| formula | symmetry | system | method | closest tin–phosphorus distance, charge state +1 [Å] | Sn off-site displacement, q = +1 [Å] | closest tin–phosphorus distance, charge state 0 [Å] | Sn off-site displacement, q = 0 [Å] | closest tin–phosphorus distance, charge state -1 [Å] | Sn off-site displacement, q = -1 [Å] |
|---|---|---|---|---|---|---|---|---|---|
| InAlP2 | P-4m2 | Sn on Al's site | HSE06 | 2.51 | 0.00 | 2.58 | 0.14 | 2.66 | 0.41 |